| Formula | Symmetry | System | Method | Electronic density of states near the Fermi level (within about 0.2 eV) [states/eV per atom] | Mean Fermi velocity ⟨v_F⟩ [10⁵ m/s] |
|---|---|---|---|---|---|
| Ni2W | Immm | +2% (001) biaxial strain | WC | 0.626 | 4.159 |